Calculations on NbRh3 (Pm-3m) with r2SCAN+D3 yield a B0 of 285 GPa.